DFT results

Crystal  Symmetry  Functional  Volume [Å³ per atom]
SrIrZn2  R3m  LDA  21